Computed values

tetragonal (P42/nmc) Hf0.5Zr0.5O2 with Lu on 6.25% of the cation sites and compensating vacancies on 1.56% of the O sites, stress-free, one quasi-random Hf15Zr15Lu2O63 cell / LDA (remark: the same calculation in r2SCAN+rVV10 missed its lab check) / mean static permittivity (at fixed strain): 39.0 / lowest principal static permittivity (at fixed strain): 22.0 / middle principal static permittivity (at fixed strain): 45.6 / highest principal static permittivity (at fixed strain): 49.4
monoclinic (P21/c) HfO2 where Nb occupies 3.12% of the cation sites and N occupies 1.56% of the anion sites, zero stress, one Hf31NbO63N special quasirandom structure (SQS) / r2SCAN / mean static permittivity (at fixed strain): 18.2 / lowest principal static permittivity (at fixed strain): 14.7 / middle principal static permittivity (at fixed strain): 19.1 / highest principal static permittivity (at fixed strain): 20.7
tetragonal P42/nmc phase of Hf0.5Zr0.5O2 with 6.25% of the O sublattice left vacant without charge compensation, zero stress, one Hf16Zr16O60 special quasirandom structure (SQS) / HSE06 (remark: the same calculation in r2SCAN+rVV10 missed its lab check) / mean static permittivity (at fixed strain): 62.1 / lowest principal static permittivity (at fixed strain): 18.8 / middle principal static permittivity (at fixed strain): 69.0 / highest principal static permittivity (at fixed strain): 98.4
anatase TiO2 co-doped with 1 Y on Ti and 1 F on O sites per 16 formula units, lowest arrangement found, stress-free, space group Pm, the ideal anatase cell's axes a ≤ b, single domain at 0 K and fixed strain / r2SCAN+rVV10 with PBEsol's Born charges and ε∞ (remark: this method missed its lab check; the cell is polar, so this may be a frozen ferroelectric's response) / mean static permittivity: 47.2 / static permittivity along a: 50.1 / static permittivity along b: 65.1 / static permittivity along c: 26.4
layered Ruddlesden-Popper perovskite Sr2ZrO4, single-domain P42/ncm phase at 0 K, (001) thin film with 0% in-plane biaxial strain, axes as in the undistorted RP cell, a ≤ b, strain held fixed / r2SCAN+rVV10 with PBEsol's Born charges and ε∞ (remark: not checked against measurements) / mean static permittivity: 21.7 / static permittivity normal to the film: 14.7 / static permittivity along a: 25.1 / static permittivity along b: 25.1 / static permittivity along c: 14.7
m-phase ZrO2 (P21/c), Ge dopant at 3.12% of cation sites, non-charge-compensated O vacancies at 3.12% of O sites, zero stress, one Zr31GeO62 special quasirandom structure (SQS) / r2SCAN (remark: not checked against measurements) / mean static permittivity (at fixed strain): 19.9 / mean optical permittivity: 5.07 / lowest principal static permittivity (at fixed strain): 16.8 / middle principal static permittivity (at fixed strain): 20.6 / highest principal static permittivity (at fixed strain): 22.5
CaHfO3 with the perovskite structure, (001) thin film, -2% in-plane biaxial strain, P21/m, pseudocubic setting with a ≤ b, single domain, clamped cell, 0 K / PBEsol (remark: not checked against measurements) / mean static permittivity: 27.9 / static permittivity normal to the film: 30.2 / static permittivity along a: 20.2 / static permittivity along b: 33.3 / static permittivity along c: 30.2
polar orthorhombic (Pca2_1) HfO2, La on 6.25% of cation sites, Ce on 3.12% of cation sites, compensating O vacancies on 1.56% of O sites, zero stress, one Hf29La2CeO63 special quasirandom structure (SQS) / HSE06 / mean static permittivity (at fixed strain): 22.7 / static permittivity along the long axis a (at fixed strain): 19.9 / static permittivity along b (at fixed strain): 23.9 / static permittivity along the polar axis c (at fixed strain): 24.4